Task: estimate the PBE+D3(BJ) result for monoclinic ZnAg [C2/m, No. 12].
Answer: calculated band-gap energy 0.00 eV
In the lab, ZnAg (phase not stated) shows a band gap of 0 eV (metallic, no gap).

Q: What does GGA-PBEsol give for a (10-10)-oriented rhombohedral RhPt surface [R-3m, No. 166] (slab thickness = 4.7 Å)?
A: The calculated band-gap energy is 0.00 eV.